{"compound": "(CH3)2NNH2* → CH3N(CH2)NH2* + H* on Ru(0001) precovered with 1.3 hfac nm⁻²", "system": "1.59 nm² cell, hfac: hexafluoroacetylacetonate", "method": "harmonic transition-state theory on RPBE//rev-vdW-DF2", "remark": "may be too fast, as any rise to the separated fragments isn't counted", "log10 of the forward rate constant in s⁻¹ at 200 °C": 6.9, "log10 of the forward rate constant in s⁻¹ at 300 °C": 8.0, "log10 of the forward rate constant in s⁻¹ at 400 °C": 8.7}
{"compound": "CO* elimination from Rh(acac)(CO)2* to Rh(acac)(CO)* on Rh(211) precovered by 4.5 Si per nm²", "system": "1.78 nm² cell, acac: acetylacetonate", "method": "harmonic transition-state theory on optB88-vdW//rev-vdW-DF2", "remark": "the same calculation in rev-vdW-DF2 missed its lab check on clean surfaces' barriers; may be too fast, as any rise to the separated fragments isn't counted", "log10 of the forward rate constant in s⁻¹ at 200 °C": 3.7, "log10 of the forward rate constant in s⁻¹ at 300 °C": 5.1, "log10 of the forward rate constant in s⁻¹ at 400 °C": 6.1, "log10 of the reaction probability per incident gas molecule at 300 °C": 0.0}
{"compound": "Si2H6* → 2 SiH3* on N(CH3)2-precovered Mo(321) (3.6 N(CH3)2/nm²)", "system": "1.11 nm² of surface per periodic cell", "method": "harmonic transition-state theory on r2SCAN+rVV10//rev-vdW-DF2", "remark": "the same calculation in rev-vdW-DF2 missed its lab check on clean surfaces' barriers; an adsorbed state may be short-lived; only a state on top of the layer, and a chemisorbed one may have been missed; it may split as it lands; the layer rearranges into a higher form than its reference, and a lower one may exist; getting through the layer probably has a higher barrier; only an estimate, as no saddle converged", "log10 of the forward rate constant in s⁻¹ at 200 °C": 13.0, "log10 of the forward rate constant in s⁻¹ at 300 °C": 13.1, "log10 of the forward rate constant in s⁻¹ at 400 °C": 13.1}
{"compound": "surface step H2O* + F* → HF* + OH* on the (100) face of iridium", "method": "harmonic transition-state theory on optB88-vdW//rev-vdW-DF2", "remark": "the same calculation in rev-vdW-DF2 missed its lab check on barriers; a lower minimum lies just before the saddle", "log10 of the forward rate coefficient in s⁻¹ per surface site at 200 °C, for unit coverages of the reactants": 13.0, "log10 of the forward rate coefficient in s⁻¹ per surface site at 300 °C, for unit coverages of the reactants": 12.8, "log10 of the forward rate coefficient in s⁻¹ per surface site at 400 °C, for unit coverages of the reactants": 12.5}
{"compound": "the reaction Mo(C6H6)2* → Mo(C6H6)* + C6H6* on Si-terminated tetragonal MoSi2(112) precovered with 19.4 Mo per nm²", "system": "1.65 nm² cell", "method": "harmonic transition-state theory on optB88-vdW//rev-vdW-DF2", "remark": "the same calculation in rev-vdW-DF2 missed its lab check on clean surfaces' barriers; the surface itself rearranges; an adsorbed state may be short-lived; the barrier may be far too high, as the path may not begin at the reactant's lowest pose; only an estimate, as no saddle converged; may be too fast, as any rise to the separated fragments isn't counted", "log10 of the forward rate constant in s⁻¹ at 200 °C": -6.3, "log10 of the forward rate constant in s⁻¹ at 300 °C": -3.0, "log10 of the forward rate constant in s⁻¹ at 400 °C": -0.6}
{"compound": "the reaction Ru(Me-amd)* → Ru* + Me-amd* on Al/Ru-terminated RuAl(110)", "system": "Me-amd: N,N'-dimethylacetamidinate", "method": "harmonic transition-state theory on r2SCAN+rVV10//rev-vdW-DF2", "remark": "the same calculation in rev-vdW-DF2 missed its lab check on barriers; the slab's lower magnetic state isn't used", "log10 of the forward rate constant in s⁻¹ at 200 °C": 3.5, "log10 of the forward rate constant in s⁻¹ at 300 °C": 4.8, "log10 of the forward rate constant in s⁻¹ at 400 °C": 5.8, "lg(k_rev/s⁻¹) at 300 °C, site-normalised, unit coverages": 8.0}
{"compound": "decomposition of SiH3I* into SiH2I* and H* over Ni/Si-terminated NiSi(010) (lattice constants ordered b < a < c)", "method": "harmonic transition-state theory on r2SCAN+rVV10//rev-vdW-DF2", "remark": "the same calculation in rev-vdW-DF2 missed its lab check on barriers; it probably has a faster way to split", "log10 of the forward rate constant in s⁻¹ at 200 °C": 12.4, "log10 of the forward rate constant in s⁻¹ at 300 °C": 12.6, "log10 of the forward rate constant in s⁻¹ at 400 °C": 12.7, "lg(k_rev/s⁻¹) at 300 °C, site-normalised, unit coverages": 7.2, "log10 of the reaction probability per incident gas molecule at 300 °C": 0.0}
{"compound": "N atom transfer from adsorbed CH2N(CH2)CH2CH2N to the Al-terminated Ni2Al3(10-11) surface, leaving CH2CH2N(CH2)CH2*", "method": "harmonic transition-state theory on r2SCAN+rVV10//rev-vdW-DF2", "remark": "the same calculation in rev-vdW-DF2 missed its lab check on barriers", "log10 of the forward rate constant in s⁻¹ at 200 °C": 1.1, "log10 of the forward rate constant in s⁻¹ at 300 °C": 3.3, "log10 of the forward rate constant in s⁻¹ at 400 °C": 4.9, "lg(k_rev/s⁻¹) at 300 °C, site-normalised, unit coverages": -4.7}
{"compound": "dissociation of adsorbed AlI3 into adsorbed AlI2 and I on CH2CHCH2-precovered Al/Ni-terminated NiAl(110) (3.2 CH2CHCH2/nm²)", "system": "0.94 nm² of surface per periodic cell", "method": "harmonic transition-state theory on r2SCAN+rVV10//rev-vdW-DF2", "remark": "the same calculation in rev-vdW-DF2 missed its lab check on clean surfaces' barriers; the layer rearranges into a higher form than its reference, and a lower one may exist; the surface itself rearranges; may be too fast, as any rise to the separated fragments isn't counted", "log10 of the forward rate constant in s⁻¹ at 200 °C": 7.7, "log10 of the forward rate constant in s⁻¹ at 300 °C": 8.5, "log10 of the forward rate constant in s⁻¹ at 400 °C": 9.1}
{"compound": "the reaction SiH3CH3* → SiH2CH3* + H* on Si-terminated CoSi2(111) precovered with 1.3 iPr-amd per nm²", "system": "1.49 nm² cell, iPr-amd: N,N'-diisopropylacetamidinate", "method": "harmonic transition-state theory on optB88-vdW//rev-vdW-DF2", "remark": "the same calculation in rev-vdW-DF2 missed its lab check on clean surfaces' barriers", "log10 of the forward rate constant in s⁻¹ at 200 °C": 2.6, "log10 of the forward rate constant in s⁻¹ at 300 °C": 4.0, "log10 of the forward rate constant in s⁻¹ at 400 °C": 5.1, "lg(k_rev/s⁻¹) at 300 °C, site-normalised, unit coverages": 1.5, "log₁₀ of the reaction probability per gas-surface collision at 300 °C, without blocking by the layer": -7.5}
{"compound": "elementary step SiH3CH3* → SiH2CH3* + H* on the Co/Si-terminated CoSi(100) surface precovered by 2.6 acac nm⁻²", "system": "1.56 nm² cell, acac: acetylacetonate", "method": "harmonic transition-state theory on r2SCAN+rVV10//rev-vdW-DF2", "remark": "the same calculation in rev-vdW-DF2 missed its lab check on clean surfaces' barriers; the slab's lower magnetic state isn't used", "log10 of the forward rate constant in s⁻¹ at 200 °C": 11.7, "log10 of the forward rate constant in s⁻¹ at 300 °C": 11.5, "log10 of the forward rate constant in s⁻¹ at 400 °C": 11.4}
{"compound": "the reaction Zr(N(CH3)2)3(Cp)* + H* → Zr(N(CH3)2)3* + CpH* on Al-terminated D023-ZrAl3(110)", "method": "harmonic transition-state theory on r2SCAN+rVV10//rev-vdW-DF2", "remark": "the same calculation in rev-vdW-DF2 missed its lab check on barriers; a lower path, on which other bonds change too, may exist; a lower minimum lies just before the saddle", "log10 of the forward rate coefficient in s⁻¹ per surface site at 200 °C, for unit coverages of the reactants": -2.0, "log10 of the forward rate coefficient in s⁻¹ per surface site at 300 °C, for unit coverages of the reactants": 0.4, "log10 of the forward rate coefficient in s⁻¹ per surface site at 400 °C, for unit coverages of the reactants": 2.2}